First-principles data

molybdenum (Mo) (No. 229), F_i, p(F2) = 1 bar, compound formation neglected by r2SCAN (remark: not checked against measurements) -> log10 of the fluorine solubility (atoms per host atom) at 100 °C -23.7, log10 of the fluorine solubility (atoms per host atom) at 400 °C -14.9, log10 of the fluorine solubility (atoms per host atom) at 800 °C -10.7
amorphous In-Zn oxide (In:Zn = 1:1), Zn atom (neighbours O at 1.93, 1.99 and 1.99 Å; nearest metal Zn at 2.83 Å; 1.96 Å from the defect) at an O vacancy (charge +1; the missing O was bonded to 1 In and 2 Zn; nearest metals Zn at 1.7 Å, Zn at 2.0 Å, In at 2.4 Å, In at 3.4 Å and Zn at 3.6 Å) by HSE06 on r²SCAN geometries (remark: not checked against measurements; a learned potential made the glass; the structure isn't a minimum in HSE06; it may ionize in a larger cell; the isotropic part lacks core polarization; this form is never the stable one in HSE06) -> ⁶⁷Zn isotropic hyperfine parameter A_iso 194 MHz, smallest-magnitude ⁶⁷Zn A-tensor principal component 183 MHz, ⁶⁷Zn hyperfine principal value (intermediate in magnitude) 186 MHz, ⁶⁷Zn hyperfine principal value (largest in magnitude) 211 MHz
wurtzite-type AlN with antimony substituted on 16.7% of the cation sites, cell and ions relaxed to zero stress, single Al40Sb8N48 SQS cell by r2SCAN (remark: the same calculation in r2SCAN+rVV10 missed its lab check) -> thickness coupling coefficient kt² 1.3 %
an isolated pair of neutral Mo and Tl atoms, lowest electronic state found, classical scattering by the repulsive part of the potential, by centre-of-mass energy by scalar-relativistic MP2 (remark: not checked against measurements) -> diffusion cross section at 100 eV 5.64 Å²
Al(C2H5)2 on the Al/Sc-terminated (111) surface of Al3Sc by rev-vdW-DF2 -> Bader net charge Q_ads -0.03 e, adsorbate-induced work function change, one adsorbate per 1.16 nm² -0.22 eV, harmonic ν_max of the adsorbate 2980 cm^-1
sixth transition state in the aqueous cleavage of the Si-N bond of Si(NH2)3-N(SiH3)2 (a cluster model of silicon nitride) by H3PO4, 3 further explicit waters, etchant at 1 mol/L, associative path; at this point: Si-N breaks by ωB97M-V/SMD//B3LYP-D4 -> Wiberg index of the scissile Si–N bond to the leaving group 0.16, net atomic charge of the silicon centre from intrinsic atomic orbitals 1.78 e, q_IAO(leaving N) -1.15 e
beta-gallium(III) oxide (No. 12), V_O-V_O associate, first O site 3-coordinate by Ga, mean 1.91 Å, second O site 3-coordinate by Ga, mean 1.87 Å, spin-only moments 1 μB (charge +1) and 0 μB (charge 0), charge 0 in a higher-lying local minimum by DD-r²SCAN (remark: one charge is never the lowest (negative U); one vibration describes it poorly; the host also self-traps holes; such values missed their lab check) -> free-to-bound emission linewidth at 0 K (hole capture in charge state 0) 0.45 eV
beta-silicon nitride, P_Si-H_i associate, total spin moment of 0 μB in the 0 charge state and 1 μB in the -1 charge state by r2SCAN (remark: it has rearranged away from the named sites; one charge is never the lowest (negative U); such energies were too low in their lab check) -> vertical optical transition energy for electron ionization at q = -1 3.15 eV, Eem^vert (h⁺ capture, initial q = -1) 1.84 eV
pair of neutral Y and Ba atoms in vacuum, lowest electronic state found, head-on collision, vs. center-of-mass energy by scalar-relativistic CCSD(T) (remark: not checked against measurements; less sure, as one determinant describes the pair poorly) -> distance of closest approach at 1 eV 2.578 Å, distance of closest approach at 3 eV 2.252 Å
substitutional fluorine impurity (F_O) in amorphous In-Ga-Zn-O of composition In:Ga:Zn = 1:1:4, O site with bonds to Ga (1.85, 1.85 Å) and Zn (1.92 Å) before defect formation, εF at the CBM, μ = ½E(F2) and ½E(O2) by HSE06 (relaxed in HSE06) (remark: a learned potential made the glass; not checked against measurements; one site in one model; the ion has left its site, so it's more like an interstitial near a neutral vacancy; includes a lasting rearrangement of the glass) -> E^f (q = -1) 0.71 eV
gaseous OsBr⁻, quintet, anion of: osmium monobromide by r²SCAN-D4//ωB97X-D3(BJ) (remark: the triplet is spin-contaminated, so the true gap may differ much) -> ΔE_elec(triplet − quintet) 0.64 eV
Si(100)-(2×1), with one F on each dimer atom, etch step (*Si)GeF3 + F(g) → *Si• + GeF4(g) (F• breaking the last Ge-Si back bond, from the Ge side; once the site has reacted with 2 F2; Ge in place of the reacting Si atom), 1.18 nm² cell by HSE06-D3(BJ)//r²SCAN+rVV10 with a CCSD(T) cluster correction (remark: this method missed its lab check on barriers; its electronic state is in doubt; no saddle was found; semilocal DFT tends to lower or remove radicals' barriers) -> overall energy barrier, desorption included (largest energy rise from any state to any later state) 0.44 eV
wurtzite GaN with Lu on 4.17% of the cation sites, stress-free, one quasi-random Ga46Lu2N48 cell by HSE06 (remark: not checked against measurements) -> clamped static relative permittivity perpendicular to the c axis 9.41, static dielectric constant along c at fixed strain 10.52
clean TiN(100) surface, reaction WF6 → WF5* + F* at a full inhibitor layer of acetylacetone (enol) (bound by Hacac → C5H7O2* + ½ H2; 3.4 per nm²), cell footprint 1.78 nm² by optB88-vdW//r²SCAN+rVV10 (remark: not checked against measurements; its electronic state is in doubt; the adsorbed precursor is ionized, so this holds only at about one per cell) -> ΔE‡ (from the adsorbed state) 2.32 eV
HF attack in water that cleaves the Si–O bond of SiF3-OAs(OH)2 (a molecular model of arsenic-doped oxide), 3 extra explicit H2O, [etchant] = 1 M, associative pathway by r²SCAN-D4/SMD//B3LYP-D4 (remark: this method missed its lab check; in ωB97M-V/SMD it lies below a neighboring minimum, so is no barrier from that side) -> Gibbs free energy change at 25 °C from the isolated reactants to the third transition state (transfer of hydrogen) -6.8 kJ/mol, fourth transition-state free energy with respect to infinitely separated reactants (hydrogen transfer, 25 °C) -3.5 kJ/mol
amorphous SiO2 with 4.1 OH/nm², reaction O-H* + O-Zr(C5H5)(NMe2)2* → (O)2Zr(C5H5)(NMe2)* + HNMe2 (later ligand exchange; following O-H* + ZrCp(NMe2)3 → O-Zr(C5H5)(NMe2)2* + HNMe2; the grafted Zr is bonded to one O of the surface), cell cross-section 1.45 nm² parallel to the surface by RPBE//r²SCAN+rVV10 (remark: r2SCAN+rVV10 missed its lab check on barriers; one patch of a glass that a learned potential made) -> reaction barrier 0.50 eV, reverse activation energy from the adsorbed products 0.52 eV, overall activation energy, largest rise from any state to a later one, with desorption included 0.50 eV